{"formula": "RuPt₅Ag₄Cu₄", "sg": "P1", "xc": "optB88-vdW", "remark": "doubtful: it includes the strain energy of another functional's geometry", "ΔHf [eV per atom]": 0.07}
{"formula": "Nb₂Mo₂Co₃", "sg": "P3m1", "xc": "DFT (LDA)", "V/N [Å³/atom]": 13.3}
{"formula": "W₃Mo₂Ni", "sg": "Amm2", "case": "(010) slab, 9.7 Å slab", "xc": "DFT (PBEsol)", "vacuum work function [eV]": 4.29}
{"formula": "Sc3Au2Ga4", "sg": "C2/m", "xc": "DFT (r2SCAN)", "ΔHf [eV per atom]": -0.76}
{"formula": "Co₂AgCu₂Al₅", "sg": "Cm", "xc": "hybrid DFT (HSE06)", "remark": "doubtful: the average over energy may be far from the value at the Fermi level itself, and can even change the other way", "density of states N(E) averaged over approximately EF ± 0.4 eV [states/eV per atom]": 0.245}
{"formula": "MoAl₁₂", "sg": "Im-3", "case": "W atom occupying a Mo lattice site, site fraction 1/4", "xc": "hybrid DFT (HSE06)", "substitutional energy [eV]": 0.57}
{"formula": "NbS₂Br₂", "case": "freestanding sheet", "xc": "hybrid DFT (HSE06)", "ionization energy [eV]": 6.30}
{"formula": "TiCo2Ga3", "sg": "Cmcm", "xc": "MACE-MPA-0 (machine-learned potential)", "G_VRH [GPa]": 23.43, "Hill-averaged Young's modulus [GPa]": 65.61, "highest zone-center phonon frequency of the computed cell [1/cm]": 249.3, "Hill-averaged Poisson ratio": 0.400, "longitudinal sound velocity vl (polycrystalline) [km s⁻¹]": 4.347, "S-wave velocity of the polycrystalline material [km s⁻¹]": 1.776}
{"formula": "MgHgZn₂S₄", "sg": "R3m", "case": "(11-20) slab, 5.9 Å slab", "xc": "DFT (r2SCAN)", "EA [eV]": 3.63}
{"formula": "V₄In₂CN", "sg": "P-3m1", "case": "Si atom occupying a C lattice site, site fraction 1/4", "xc": "DFT (r2SCAN)", "lattice constant a [Å]": 3.106, "cell length c [Å]": 13.21, "average of the 6 shortest interatomic distances from the doping site [Å]": 2.275, "ΔV_atom/V_atom [%]": 5.102}
{"formula": "Cs₂NH₅", "sg": "Cm", "case": "(010) slab, 4.4 Å slab", "xc": "sX-LDA", "EA [eV]": 0.62}
{"formula": "Nb₃WMo₈", "sg": "Immm", "xc": "DFT (PBEsol)", "ΔHf [eV per atom]": -0.09}